Simulation summary

## Mg2 O3 Zn1(001) surface [#71], 4.5 Å film
HSE results
ionization potential (IP): 4.88 eV

## Pb1 S2 Sn1(10-10) surface [#166], 6.0 Å film
GGA-PBE results
ionization potential (IP): 4.53 eV

## zinc-blende Si0.5Ge0.5(110) surface, 15.7 Å film, hydrogen-capped
GGA-PBE results
ionization potential (IP): 4.42 eV

## MoO3-II, two-dimensional structure, 1 layer
HSE06@PBE results
ionization potential (IP): 9.57 eV
experiment: MoO3 (Pnma): ionisation energy = 9.5 eV

## Ba1 Bi1 Na1(10-10) surface [#189], 14.8 Å film
HSE06@PBE results
ionization potential (IP): 3.01 eV

## Pb5SSe4 [I4/mmm], (110) surface, 12.1 Å film
RPBE results
ionization potential (IP): 4.24 eV

## Cd1 Cl4 Na2(010) surface [#55], 17.7 Å film
GGA-PBEsol results
ionization potential (IP): 7.16 eV

## InAlP2, (11-20) film, about 8 Å thick ({110} on the underlying cubic axes)
r²SCAN results
ionization potential (IP): 5.79 eV